Calculated properties

Compound; Space group; Functional; Remark; Ratio of bulk modulus to shear modulus; Longitudinal wave velocity [km/s]; vt [km/s]; Debye velocity [km/s]; Debye temperature θD [K]; Minimum lattice thermal conductivity [W/mK]
ZnSc₄Se₃; Cmmm; DFT (r2SCAN); metallic, and in good metals electrons carry most of the heat; 1.74; 5.37; 3.06; 3.40; 371; 0.86